Simulation summary

When vanadium substituting for Si in CaF2-type NiSi₂ (x_V = 3.85%) is calculated with r2SCAN, the lattice constant a is 5.388 Å, the mean distance from the doped site to its 4 nearest neighbours is 2.457 Å and the change in volume per atom is 0.258 %.
We ran HSE06 on CuBiSF2 (Cmcm) and found that its lattice constant a is 3.863 Å, its lattice constant b is 13.26 Å, its lattice constant c is 7.206 Å, its density is 6.163 g/cm³, its mean distance to the nearest neighbour is 2.252 Å and its shortest distance between two atoms is 2.151 Å.
We ran r2SCAN on FeCo₃Ni₃ (I4mm) and found that its lattice constant a is 2.469 Å, its lattice constant c is 24.80 Å, its density is 8.977 g/cm³, its mean distance to the nearest neighbour is 2.460 Å and its mean distance from Fe to its 12 nearest neighbours is 2.510 Å.
We ran r2SCAN+rVV10 on Sc substituting for Mo (site 2 of 3) in MoTe2 (P-6m2) (1 in 12) and found that its lattice constant a is 3.580 Å, its lattice constant c is 28.54 Å, its mean distance from the doped site to its 6 nearest neighbours is 2.844 Å and its change in volume per atom is 1.266 %.